DFT results

[DFT (r2SCAN)] amorphous In-Ga oxide (In:Ga = 2:1), Ga atom (bonded to 4 O; 2.92 Å from the defect) at an O vacancy holding one H (charge -1; as H on metal; the missing O was bonded to 2 In and 2 Ga; nearest metals In at 1.9 Å, Ga at 1.9 Å, Ga at 2.1 Å, In at 2.6 Å and Ga at 3.5 Å) (remark: not checked against measurements; a learned potential made the glass; metals trap two of the electrons, and in HSE06 such forms are almost never as stable as charge +1; without the cell's charged background, about 0.2 eV higher per unit of positive charge; with the core hole its sign may differ): ΔEB(Ga 1s, initial state) with respect to the pristine-film Ga average = -0.22 eV, initial-state chemical shift of the Ga 1s XPS binding energy from the same atom's defect-free value = -0.13 eV
[hybrid DFT (HSE06)] h-BN (space group P63/mmc), O on N's site next to Si on B's site, at the measured lattice, charge -1, spin 1/2, about C1 symmetry, nucleus: B with 3 N at 1.43 to 1.46 Å, 2.69 Å from the atom with the most spin (remark: this charge is never the stable one; in a test radical the isotropic part was over 25% off the all-electron value): isotropic hyperfine parameter a for ¹¹B = 12.1 MHz, axial part b of the boron-11 hyperfine tensor (where A∥ = a + 2b) = 0.95 MHz
[DFT (r2SCAN)] amorphous InGaZnO_x (In/Ga/Zn molar ratio 4/2/3), Zn atom (bonded to 5 O; 2.59 Å from the defect) at an O vacancy with one H 3.5 Å away (charge -1; as H on metal; the missing O was bonded to 3 In and 1 Zn; the metals nearest to the vacant site are In at 1.9 Å, In at 2.2 Å, In at 2.2 Å, In at 2.4 Å and Zn at 2.9 Å) (remark: not checked against measurements; a learned potential made the glass; it may ionize in a larger cell; metals trap two of the electrons, and in HSE06 such forms are almost never as stable as charge +1; without the cell's charged background, about 0.2 eV higher per unit of positive charge; with the core hole its sign may differ): ΔEB(Zn 1s, initial state) with respect to the pristine-film Zn average = -0.36 eV, initial-state chemical shift of the Zn 1s XPS binding energy from the same atom's defect-free value = -0.06 eV
[LAK on r2SCAN geometries] glassy InGaZnO4, Ga atom (bonded to 4 O; 2.89 Å from the defect) at an O vacancy holding one H (charge -1; as H on metal; the missing O was bonded to 1 Ga and 3 Zn; nearest metals Zn at 1.6 Å, Zn at 1.8 Å, Ga at 1.9 Å, Zn at 2.0 Å and In at 3.4 Å) (remark: such values missed their lab check; a learned potential made the glass; metals trap two of the electrons, and in HSE06 such forms are almost never as stable as charge +1): ⁷¹Ga C_Q = 16.7 MHz
[r2SCAN+rVV10] alpha-arsenic triselenide, vanadium-on-arsenic substitution, Wyckoff position 4e, coordinated by 3 Se at 2.42 Å on average: number of unpaired electrons in the +1 charge state = 1, number of unpaired electrons in the 0 charge state = 2, number of unpaired electrons in the -1 charge state = 3, local magnetic moment on the V atom in charge state +1, within its PAW sphere = 1.23 μB, local magnetic moment on the V atom in charge state 0, within its PAW sphere = 1.95 μB, local magnetic moment on the V atom in charge state -1, within its PAW sphere = 2.49 μB
[harmonic transition-state theory on rev-vdW-DF2] loss of one O atom from adsorbed MoOCl3 to the Mo(110) surface, leaving MoCl3* and O*, at a zinc precoverage of 14.3 atoms per nm², cell cross-section 1.12 nm^2 (remark: this method missed its lab check on clean surfaces' barriers; may be too fast, as any rise to the separated fragments isn't counted): log10 of the forward rate coefficient in s⁻¹ at 200 °C = -5.3, log10 of the forward rate coefficient in s⁻¹ at 300 °C = -2.1, log10 of the forward rate coefficient in s⁻¹ at 400 °C = 0.1, log10 of the reactive sticking probability at 300 °C = -5.3
[RPBE//rev-vdW-DF2] SiI2N(CH3)2 on Si-terminated HfSi(210) (b < c < a setting) (remark: the same calculation in rev-vdW-DF2 missed its lab check; some starts fell apart, so it may be short-lived): E_f vs. CH4(g), NH3(g), SiH4(g), HI(g) and H2(g) = -0.33 eV
[r2SCAN on r2SCAN+rVV10 geometries] α-cristobalite SiO2(101) with 2.4 OSiMe3 and 2.4 OH per nm², C atom (in a molecule with no bond to the surface; bonded to 3 H and C; one of 4 alike) of intact adsorbed Si(OEt)4, coverage 0.61 per nm² (remark: one of several forms of this termination): ground-state partial charge on C from Bader analysis = 0.00 e, net Bader charge of the core-ionized carbon atom, core-hole charge included = -1.13 e, screening electrons gained by the adsorbate with the core hole (Bader count, which overstates charge transfer) = 0.06, spread of the C 1s initial-state shifts across like atoms (highest minus lowest) = 0.39 eV